First-principles data

With HSE, we obtain for Cs4 Li2 Na2 Se3 Te1 (Fmm2) (remark: doubtful: it includes the strain energy of another functional's geometry) an energy of mixing ΔE_mix (reference states: Cs2NaLiTe2 and Cs2NaLiSe2, both in space group P-4m2) of 8.751 meV/atom.